optB88-vdW//rev-vdW-DF2 gives BNB adsorbed on Ru(10-15) (remark: the same calculation in rev-vdW-DF2 missed its lab check) an E$_{form}$ (ref. BH$_3$(g), NH$_3$(g), H$_2$(g)) of -3.62 eV.